Calculated properties

crystal	symmetry	theory	remark	V-site bond length averaged over the 6 nearest neighbours [Å]
VSeS	Pm	r2SCAN+D3(BJ)	-	2.420
HfZrTiVS8	P2/m	r2SCAN+rVV10	-	2.417
VMo2PtSe8	P2/m	r2SCAN+rVV10	-	2.502
VSnSe2Te2	P2/m	rVV10	not the ground state	2.610
MoV3S6Se2	C2/m	r2SCAN	-	2.389
NiV2S4	C2/m	PBEsol	-	2.354
Sc3VN4	P2/c	r2SCAN	-	2.163
HfZrV2S4Se4	C2/m	rev-vdW-DF2	-	2.428
VPt4Se10	C2/m	r2SCAN+rVV10	-	2.534
HfVSe3Te	Pm	r2SCAN+rVV10	-	2.605
In2NbVO8	P2	PBEsol	-	1.903